HSE run on V_O near the a-HfO2/a-Al2O3 interface, at a depth of 0.1 Å in amorphous Al2O3 from interface 1, with 1 Al and 2 Hf nearest neighbors, E_F = E_VBM of a-HfO2, relative to molecular O2 (remark: one site in one model; a nearby site is lower; a lower state of another sort isn't counted; not checked against measurements) finished: E^f (q = +1) = 2.76 eV
optB88-vdW//rev-vdW-DF2 run on SiHF/Ir(100) adsorption system (remark: the same calculation in rev-vdW-DF2 missed its lab check) finished: formation energy referenced to gas-phase HF, SiH4 and H2 = -3.17 eV
HSE run on C on Si's site near the interface of SiO2 on the polar faces of 4H-SiC (model 3), 5.1 Å into the amorphous SiO2 from interface 1, the Si face, (0001), of 4H-SiC against SiO2, at a site bonded to 4 O, Fermi level at the VBM of 4H-SiC, against graphite and Si (remark: one site in one model; includes a wider rearrangement of the stack; its depth differs with its charge; not checked against measurements) finished: E^f (q = -2) = 14.65 eV
rev-vdW-DF2 run on H adatom on Rh(111) with 2.5 Me-amd per nm² preadsorbed, 1.57 nm² cell, Me-amd: N,N'-dimethylacetamidinate (remark: this method missed its lab check on clean surfaces) finished: ΔE_f (vs. H2(g)) = -0.51 eV
r²SCAN run on interstitial hydrogen near the interfaces of a HfO2/SiO2 bilayer dielectric on Si(110), 0.1 Å into the Si from interface 1, the upper (110) face of Si against SiO2, bonded to 1 O at charge +1, bonded to 1 Si at charge -1, Fermi level at the VBM of Si, against H2 molecules (remark: one site in one model; its rebonding leaves an atom further out short of a bond; not checked against measurements) finished: E^f (q = 0) = 1.07 eV
HISS run on interstitial hydrogen close to the interface between Al2O3 and Al0.25Ga0.75N(0001), 5.1 Å into a-Al2O3 from interface 1, Ga-face Al0.25Ga0.75N(0001)/a-Al2O3, bonded to 1 O for q = +1, to 2 Al for q = -1, E_F = VBM of Al0.25Ga0.75N, relative to H2 molecules (remark: one site in one model; not checked against measurements) finished: E^f (q = +1) = -3.24 eV
r²SCAN+rVV10//rev-vdW-DF2 run on CH3CH(CH3)NCH adsorbed on Ni/Si-terminated NiSi(010) (axes b < a < c) (remark: the same calculation in rev-vdW-DF2 missed its lab check) finished: formation energy referenced to gas-phase CH4, NH3 and H2 = 2.59 eV
optB88-vdW//rev-vdW-DF2 run on Al(N(CH3)2)I adsorbed on Al-terminated D023-ZrAl3(110) (remark: the same calculation in rev-vdW-DF2 missed its lab check) finished: reaction energy of formation from solid aluminum and the gases CH4, NH3, HI and H2 = -1.63 eV